First-principles data

We ran r2SCAN meta-GGA on tetragonal P42/nmc HfO2 with Nd substituting 6.25% of the cation sites and charge-compensating vacancies on 1.56% of the O sites (Hf30Nd2O63 SQS supercell, one configuration, matched to the polar phase's (111) plane at -2% biaxial strain, own lowest-energy orientation) (remark: not checked against measurements; the tetragonal cell is distorted, and is tetragonal only on average) and found that its shortest edge length of the pseudo-cubic unit cell is 5.086 angstrom, its length of the middle pseudocubic axis is 5.106 angstrom and its long-axis lattice parameter of the pseudocubic cell is 5.161 angstrom.